{"compound": "V2RuFe", "space_group": "P4/mmm", "system": "+1.6% biaxial strain in the (100) plane", "method": "PBEsol", "mean atomic volume [A^3/atom]": 13}